According to HSEsol, O9Si3Sr2Yb in C2/c has a calculated Eg^dir of 1.87 eV, a ρ_calc of 4.50 g/cc and a ΔE vs. competing phases of 17 meV atom⁻¹.
According to HSE06, BaLaTaVO6 in P1 has a calculated Eg^dir of 2.27 eV.
According to HSE06, NaMgSiF7 in Imma has a calculated Eg^dir of 9.76 eV.
According to HSE06, Ta2S5 in C2/m has a calculated Eg^dir of 1.25 eV and a calculated fundamental gap including spin–orbit effects of 0.98 eV.
According to HSE06, Be2FN3O9 in C2 has a calculated Eg^dir of 5.74 eV.
At the r2SCAN level, InMgO2 in P42/mmc shows a calculated Eg^dir of 0.80 eV.
At the HSE06 level, La2O5Sr2 in Cmce shows a calculated Eg^dir of 4.95 eV, a ρ_calc of 6.20 g/cc and a ΔE vs. competing phases of 84 meV atom⁻¹.
At the HSE06 level, Cs2InGaO4 in I-4 shows a calculated Eg^dir of 4.04 eV and a calculated fundamental gap including spin–orbit effects of 4.00 eV.